sample 1 of the contact of amorphous Ti₀.₃₃Si₀.₆₇ on silicon with Si replaced by As at plane 2, site 3 (4 Si neighbours) by r²SCAN (VASP, relaxed) => energy of segregation from the bulk -0.71 eV, electron SBH shift -0.237 eV, volume increase due to the dopant 3.98 Å^3
Sb replacing Si in the amorphous layer at the Pt₀.₅₀Si₀.₅₀/Si interface (site 1, 4-fold Pt coordination, sample 2) by r²SCAN (VASP, relaxed) => energy of segregation from the bulk -0.552 eV, electron SBH shift -0.0867 eV, volume increase due to the dopant 5.12 Å^3
sample 23 of the contact of amorphous Ti₀.₅₀Si₀.₅₀ on silicon with Si replaced by Se at plane 2, site 1 (4 Si neighbours) by r²SCAN (VASP, relaxed) => energy of segregation from the bulk -0.86 eV, electron SBH shift -0.364 eV, volume increase due to the dopant 3.01 Å^3
sample 10 of the contact of amorphous Ti₀.₅₀Si₀.₅₀ on silicon with Si replaced by Sn at plane 5, site 1 (4 Si neighbours) by PET-MAD (a learned potential, unrelaxed) => energy of segregation from the bulk 0.02 eV